Ir-Al compound IrAl (Pm-3m), vacancy-assisted Mo migration, substituting for Ir, as a complex with a vacant Ir site; r2SCAN meta-GGA (remark: not checked against measurements; the ideal crystal is unstable in this method; may not be converged with the cell's size; a structure wasn't relaxed in its final electronic state); binding energy of the solute–vacancy pair (positive values mean binding) -0.40 eV
NbB2 (niobium diboride) (P6/mmm), vacancy-assisted Re migration, substituting for Nb, as a complex with a vacant Nb site; r2SCAN meta-GGA (remark: not checked against measurements; the ideal crystal is unstable in this method); binding energy of the solute–vacancy pair (positive values mean binding) 0.15 eV
Ni2Al3 (P-3m1), Pt migration by the vacancy mechanism, on Ni's site, paired with a vacancy of Ni; RPBE on r²SCAN geometries (remark: not checked against measurements); binding energy of the solute–vacancy pair (positive values mean binding) 0.09 eV
VN (vanadium nitride) (P-6m2), vacancy-assisted Pt migration, substituting for N, as a complex with a vacant N site; r2SCAN meta-GGA (remark: not checked against measurements; may not be converged with the cell's size); binding energy of the solute–vacancy pair (positive values mean binding) 1.30 eV
NbSi2 (P6222), La migration by the vacancy mechanism, on Si's site, paired with a vacancy of Si; PBEsol on r²SCAN geometries (remark: not checked against measurements); binding energy of the solute–vacancy pair (positive values mean binding) 2.65 eV
IrO2 (P42/mnm), Ca migration by the vacancy mechanism, on Ir's site, paired with a vacancy of Ir; RPBE on r²SCAN geometries (remark: not checked against measurements; a structure wasn't relaxed in its final electronic state); binding energy of the solute–vacancy pair (positive values mean binding) 0.05 eV
TaSi2 (tantalum disilicide) (P6222), vacancy-assisted Be migration, substituting for Si, as a complex with a vacant Si site; RPBE on r²SCAN geometries (remark: not checked against measurements); binding energy of the solute–vacancy pair (positive values mean binding) -0.09 eV
Mo-Al compound Mo3Al (Pm-3n), vacancy-assisted La migration, substituting for Mo, as a complex with a vacant Mo site; RPBE on r²SCAN geometries (remark: not checked against measurements); binding energy of the solute–vacancy pair (positive values mean binding) 2.77 eV
RuAl (ruthenium aluminide) (Pm-3m), vacancy-assisted Sb migration, from substitutional Sb on the Ru sublattice plus an Ru vacancy, the most stable pair having Sb on an Al site; PBEsol on r²SCAN geometries (remark: not checked against measurements; may not be converged with the cell's size; the host rearranges differently round the pair and the lone vacancy); binding energy of the solute–vacancy pair (positive values mean binding) 0.63 eV
Ta2C (tantalum hemicarbide) (P-3m1), vacancy-assisted Fe migration, substituting for Ta, as a complex with a vacant Ta site; r2SCAN meta-GGA (remark: not checked against measurements); binding energy of the solute–vacancy pair (positive values mean binding) 0.61 eV
RuSi (ruthenium monosilicide) (Pm-3m), vacancy-assisted Fe migration, substituting for Ru, as a complex with a vacant Ru site; RPBE on r²SCAN geometries (remark: not checked against measurements); binding energy of the solute–vacancy pair (positive values mean binding) 0.10 eV
PtAl2 (platinum dialuminide) (Fm-3m), vacancy-assisted Zn migration, substituting for Al, as a complex with a vacant Al site; RPBE on r²SCAN geometries (remark: not checked against measurements); binding energy of the solute–vacancy pair (positive values mean binding) 0.02 eV
RhAl (Pm-3m), Mn migration by the vacancy mechanism, on Rh's site, paired with a vacancy of Rh; r2SCAN meta-GGA (remark: not checked against measurements); binding energy of the solute–vacancy pair (positive values mean binding) -0.09 eV
titanium tantalum nitride TiTaN2 (I41/amd), vacancy-assisted Cd migration, atomically ordered alloy, impurity substituting for nitrogen and paired with a vacant nitrogen site; RPBE on r²SCAN geometries (remark: not checked against measurements); binding energy of the solute–vacancy pair (positive values mean binding) 0.61 eV
Ta2N (ditantalum nitride) (P-31m), vacancy-assisted Ge migration, substituting for Ta, as a complex with a vacant Ta site; r2SCAN meta-GGA (remark: not checked against measurements); binding energy of the solute–vacancy pair (positive values mean binding) 1.16 eV
Ru-Ti compound RuTi (Pm-3m), vacancy-assisted K migration, substituting for Ti, as a complex with a vacant Ti site; r2SCAN meta-GGA (remark: not checked against measurements; may not be converged with the cell's size); binding energy of the solute–vacancy pair (positive values mean binding) 0.25 eV
MoSi2 (molybdenum disilicide) (I4/mmm), vacancy-assisted Rh migration, substituting for Mo, as a complex with a vacant Mo site; r2SCAN meta-GGA (remark: not checked against measurements; may not be converged with the cell's size); binding energy of the solute–vacancy pair (positive values mean binding) 0.16 eV
TiSi (Pnma), Ge migration by the vacancy mechanism, on Si's site, paired with a vacancy of Si, axes b < c < a; optB86b-vdW on r²SCAN geometries (remark: not checked against measurements); binding energy of the solute–vacancy pair (positive values mean binding) 0.23 eV
Ru-Al compound Ru2Al3 (I4/mmm), vacancy-assisted Li migration, substituting for Ru, as a complex with a vacant Ru site; PBEsol on r²SCAN geometries (remark: not checked against measurements); binding energy of the solute–vacancy pair (positive values mean binding) 0.42 eV
MoN (molybdenum mononitride) (Pnma), vacancy-assisted Y migration, Mo-site substitution plus Mo vacancy, b < c < a cell convention; PBEsol on r²SCAN geometries (remark: not checked against measurements; the perfect host can distort, which makes this less sure; a structure wasn't relaxed in its final electronic state); binding energy of the solute–vacancy pair (positive values mean binding) 0.69 eV
Os-Al compound OsAl (Pm-3m), vacancy-assisted Zr migration, from substitutional Zr on the Os sublattice plus an Os vacancy, the most stable pair having Zr on an Al site; PBEsol on r²SCAN geometries (remark: not checked against measurements; the host rearranges differently round the pair and the lone vacancy); binding energy of the solute–vacancy pair (positive values mean binding) 0.47 eV
Ni3Si (Pm-3m), Rh migration by the vacancy mechanism, on Ni's site, paired with a vacancy of Ni; optB86b-vdW on r²SCAN geometries (remark: not checked against measurements); binding energy of the solute–vacancy pair (positive values mean binding) 0.07 eV
IrSi (iridium monosilicide) (Pnma), vacancy-assisted Cd migration, substitutional on the Si site, paired with a Si vacancy, b < a < c setting; PBEsol on r²SCAN geometries (remark: not checked against measurements); binding energy of the solute–vacancy pair (positive values mean binding) 0.37 eV
ZrN (Fm-3m), Rh migration by the vacancy mechanism, on N's site, paired with a vacancy of N; RPBE on r²SCAN geometries (remark: not checked against measurements); binding energy of the solute–vacancy pair (positive values mean binding) 0.02 eV
Sc-Al compound ScAl (Pm-3m), vacancy-assisted La migration, from substitutional La on the Al sublattice plus an Al vacancy, the most stable pair having La on an Sc site; PBEsol on r²SCAN geometries (remark: not checked against measurements; may not be converged with the cell's size; the host rearranges differently round the pair and the lone vacancy); binding energy of the solute–vacancy pair (positive values mean binding) 1.02 eV
Mo3Si (trimolybdenum silicide) (Pm-3n), vacancy-assisted Na migration, substituting for Mo, as a complex with a vacant Mo site; PBEsol on r²SCAN geometries (remark: not checked against measurements); binding energy of the solute–vacancy pair (positive values mean binding) 1.06 eV
TaN (tantalum nitride) (P-62m), vacancy-assisted Ir migration, substituting for Ta, as a complex with a vacant Ta site; PBEsol on r²SCAN geometries (remark: not checked against measurements; may not be converged with the cell's size); binding energy of the solute–vacancy pair (positive values mean binding) 0.05 eV
NbC (Fm-3m), Bi migration by the vacancy mechanism, on C's site, paired with a vacancy of C; PBEsol on r²SCAN geometries (remark: not checked against measurements; the ideal crystal is unstable in this method); binding energy of the solute–vacancy pair (positive values mean binding) 0.05 eV
Ti5Si3 (pentatitanium trisilicide) (P63/mcm), vacancy-assisted Bi migration, substituting for Ti, as a complex with a vacant Ti site; RPBE on r²SCAN geometries (remark: not checked against measurements); binding energy of the solute–vacancy pair (positive values mean binding) 0.40 eV
MoC (P-6m2), Pt migration by the vacancy mechanism, on Mo's site, paired with a vacancy of Mo; optB86b-vdW on r²SCAN geometries (remark: not checked against measurements); binding energy of the solute–vacancy pair (positive values mean binding) 0.76 eV
tantalum aluminum carbide Ta2AlC (P63/mmc), vacancy-assisted Zn migration, substituting for Al, as a complex with a vacant Al site; optB86b-vdW on r²SCAN geometries (remark: not checked against measurements); binding energy of the solute–vacancy pair (positive values mean binding) -0.05 eV
TaC (tantalum carbide) (Fm-3m), vacancy-assisted In migration, substituting for C, as a complex with a vacant C site; r2SCAN meta-GGA (remark: not checked against measurements); binding energy of the solute–vacancy pair (positive values mean binding) 0.22 eV